Computed values

aqueous oxidation of the Si-H bond of Si(NH2)3-H (a cluster model of hydrogen-rich nitride or polysilazane) by peracetic acid, microsolvated by 3 additional H2O, c(etchant) = 1 mol/L, oxidation in multiple steps
functional: ωB97M-V/C-PCM//B3LYP-D4
remark: this method missed its lab check; the change with temperature is unreliable; probably overstates the barrier, as another protonated group would leave first
decadic logarithm of the Eyring–Polanyi rate per bond in s⁻¹ at 80 °C with etchant at 1 mol dm⁻³: 4.0

Si-Si cleavage step of a-Si etching by aqueous OH⁻ (modeled at SiH2-SiH2 in the ring cluster SiH2(SiH2)3), explicit solvation by 3 extra waters, 1 molar etchant, direct channel, not via an adduct
functional: r2SCAN-D4/SMD//B3LYP-D4
remark: this method missed its lab check; the change with temperature is unreliable
decadic logarithm of the Eyring–Polanyi rate per bond in s⁻¹ at 80 °C with etchant at 1 mol dm⁻³: 3.9

Si-Si bond cleavage in Si(OH)3-SiH3 (a cluster model of silicon) by HF in aqueous solution, 1 M etchant, 4 more waters treated explicitly, associative channel
functional: r2SCAN-D4/SMD//B3LYP-D4
remark: this method missed its lab check; the change with temperature is unreliable
decadic logarithm of the Eyring–Polanyi rate per bond in s⁻¹ at 80 °C with etchant at 1 mol dm⁻³: 1.9

reaction of the silicon oxynitride model cluster Si(NHSiH3)2(OH)-OSiH3 with HF in water to break the Si–O bond, 1 M etchant, 3 more waters treated explicitly, associative channel
functional: r2SCAN-D4/SMD//B3LYP-D4
remark: this method missed its lab check; the change with temperature is unreliable
decadic logarithm of the Eyring–Polanyi rate per bond in s⁻¹ at 80 °C with etchant at 1 mol dm⁻³: 4.4